Computed values

Zr2InN0.75C0.25 [P6_3/mmc], chemically disordered alloy
functional: r²SCAN
formation energy from the elements: -1.14 eV per atom

Sn1−xCx (x = 0.033) [Fd-3m], chemically disordered alloy
functional: r²SCAN
formation energy from the elements: 0.11 eV per atom

alpha-zinc orthovanadate
functional: r²SCAN
formation energy from the elements: -2.15 eV per atom

MnCo2 [Cmcm]
functional: r²SCAN
formation energy from the elements: -0.14 eV per atom

Cu3MgFe2O8 [R-3m]
functional: r²SCAN
formation energy from the elements: -1.37 eV per atom

NixPt1−xSi (x = 0.75) [Pnma], chemically disordered alloy
functional: r²SCAN
formation energy from the elements: -0.52 eV per atom

SrAg0.5Cu0.5SF [P4/nmm], random alloy
functional: r²SCAN
remark: The cell didn't keep the structure that is given, since its atoms moved up to 1.3 Å from their sites and the atoms of one kind of site moved 0.43 Å together, so its values are those of a distorted form
formation energy from the elements: -2.28 eV per atom

InSbTe3 [R3m]
functional: r²SCAN+rVV10
formation energy from the elements: -0.26 eV per atom

SrAl2In2 [I4/mmm], chemically disordered alloy
functional: r²SCAN
formation energy from the elements: -0.31 eV per atom

Ga0.933P0.067N [P63mc], random alloy
functional: r²SCAN
remark: The cell didn't keep the structure that is given, since its atoms moved up to 0.9 Å from their sites, so its values are those of a distorted form; The semilocal gap was 1.04 eV narrower at other k-points than at the end members' valleys, so the gap is too wide by about that
formation energy from the elements: -0.55 eV per atom

Hg2PBr [Pmma]
functional: r²SCAN+rVV10
formation energy from the elements: -0.26 eV per atom

MgTe1−xSex (x = 0.5) [P6_3mc], chemically disordered alloy
functional: r²SCAN+rVV10
formation energy from the elements: -1.23 eV per atom

TiInO3 [P-1], random alloy
functional: r²SCAN+U
formation energy from the elements: -2.50 eV per atom

NpS2Cl2 [C2/m]
functional: r²SCAN+rVV10
formation energy from the elements: -1.67 eV per atom

TaMo2O8 [Cm]
functional: r²SCAN+U
formation energy from the elements: -2.30 eV per atom

GaSb1−xPx (x = 0.378) [F-43m], chemically disordered alloy
functional: r²SCAN+rVV10
formation energy from the elements: -0.27 eV per atom

PuRh3B2 [P6/mmm]
functional: r²SCAN
formation energy from the elements: -0.70 eV per atom

HoPd2Ge2 [I4/mmm]
functional: r²SCAN
formation energy from the elements: -0.82 eV per atom

ZrC1−xNx (x = 0.767) [Fm-3m], chemically disordered alloy
functional: r²SCAN
formation energy from the elements: -1.75 eV per atom

AlN1−xAsx (x = 0.033) [P6_3mc], chemically disordered alloy
functional: r²SCAN
formation energy from the elements: -1.54 eV per atom

(AsxSb1−x)2Te3 (x = 0.1) [R-3m], chemically disordered alloy
functional: r²SCAN+rVV10
formation energy from the elements: -0.12 eV per atom

TiPt2.25Ir0.75 [Pm-3m], chemically disordered alloy
functional: r²SCAN
formation energy from the elements: -0.89 eV per atom

Ca2LaMn2O7 [Cmcm]
functional: r²SCAN
formation energy from the elements: -2.90 eV per atom

rhombohedral Bi2Se3 [R-3m]
functional: r²SCAN+rVV10
formation energy from the elements: -0.44 eV per atom
experimental value: formation enthalpy = -33.45 kcal/mol (298 K, thermochemical measurement)